{"compound": "silver orthovanadate", "space_group": "C2/c, #15", "method": "DFT-HSE06", "calculated smallest direct gap [eV]": 2.46, "calculated SOC-corrected band gap [eV]": 2.04}
{"compound": "Y4In3Al(AsO4)8", "space_group": "I-42m", "method": "B3LYP", "magnetic moment [Bohr magnetons per atom]": 0.00}
{"compound": "TmMg7", "space_group": "I4/mmm", "method": "DFT-r2SCAN", "remark": "4f levels left out", "calculated band-gap energy [eV]": 0.00}
{"compound": "SeSn4Te3(10-1) surface", "space_group": "P2/c, #13", "method": "the study of adsorption in HSE06+D4 (starting from r²SCAN+rVV10's structures)", "HSE06+D4 adsorption energy of sulfur [eV]": 0.65}
{"compound": "hafnium(IV) selenide", "space_group": "P-3m1, #164", "system": "N in an interstitial position (N(i))", "method": "the study of a defect (r²SCAN+rVV10, against HSE06's band edges)", "defect formation energy E_f (EF at midgap, most favorable chemical potentials) [eV]": 1.72, "formation energy of the interstitial with the Fermi level at midgap, referenced to the pure element [eV]": 0.69}
{"compound": "4H-stannic sulfide", "method": "DFT-r2SCAN", "density ρ [g/cm³]": 4.14, "formation energy with respect to competing phases [meV atom⁻¹]": -82, "atomisation energy per atom [eV per atom]": 3.55, "expt.": "SnS2 (P-3m1): cohesive energy 3.49 eV per atom (heats of formation); SnS2 (α): density 4.5 g/cm³"}
{"compound": "PtSSn", "space_group": "P213, #198", "system": "neutral S-site vacancy (V(S))", "method": "r²SCAN+rVV10", "vacancy-induced change in total magnetic moment [μ_B]": 0.00}
{"compound": "C4Ti2V3", "space_group": "C2/m, #12", "method": "a learned potential, quasi-harmonic to first order, on a structure that the potential relaxed and DFT didn't", "average linear thermal expansion coefficient at room temperature (machine-learning potential) [ppm/°C]": 5.3, "mean linear thermal expansion coefficient from 300 to 1000 K predicted by a machine-learning potential [ppm/°C]": 6.8, "average Grüneisen parameter at room temperature from a machine-learning potential": 1.32, "thermal pressure coefficient at room temperature from a machine-learning potential [MPa/K]": 3.67}
{"compound": "copper(I) tetracyanoborate", "space_group": "P-43m, #215", "method": "r²SCAN+rVV10", "formation energy per atom [eV per atom]": 0.22}
{"compound": "BiNZr3", "space_group": "Cmcm, #63", "method": "DFT-HSE06", "calculated band-gap energy [eV]": 0.00}
{"compound": "As4Ga2MgSi", "space_group": "I-42m, #121", "method": "r²SCANh", "magnetic moment [Bohr magnetons per atom]": 0.00}
{"compound": "tristrontium magnesium disilicate", "space_group": "C2/c, #15", "method": "r²SCAN+rVV10", "compression modulus [GPa]": 114}
{"compound": "Ti2Be17", "space_group": "R-3m", "method": "DFT-r2SCAN", "mean atomic volume [Å³ per atom]": 8.8}
{"compound": "Cu3O12V4Y", "space_group": "Im-3, #204", "method": "DFT-r2SCAN", "compression modulus [GPa]": 237}
{"compound": "B2 IrSc", "space_group": "Pm-3m, #221", "method": "DFT-r2SCAN", "transport spin polarisation Pt (negative for minority spin) [%]": 0.00, "smallest principal plasma frequency [eV]": 3.62, "plasma frequency maximized over polarization directions [eV]": 3.62, "resistivity–mean free path product [10⁻¹⁶ Ω m²]": 29.3, "ρλ figure of merit along the optimum axis [10⁻¹⁶ Ω m²]": 29.3, "product of bulk resistivity and mean free path along the least favourable axis [10⁻¹⁶ Ω m²]": 29.3}
{"compound": "Cu2Mg11O13", "space_group": "C2/m", "method": "DFT-r2SCAN", "calculated band-gap energy [eV]": 1.00}